{"compound": "LaRuPO", "space_group": "P4/nmm", "method": "r²SCAN", "elongation of the equilibrium shape": 1, "flatness of the equilibrium shape": 1.28, "share of the equilibrium shape on its main form of face [%]": 44, "mean surface energy of the equilibrium shape [J/m²]": 1.34, "formation energy of a 5 nm particle [eV per atom]": -2.063, "sphericity of the equilibrium shape": 0.92}
{"compound": "rhombohedral In3Te2Se2", "space_group": "R-3m", "method": "optB86b-vdW", "density [g/cm³]": 6.42, "energy above competing phases [meV/atom]": 11, "states at Fermi level [per eV per atom]": 0.20}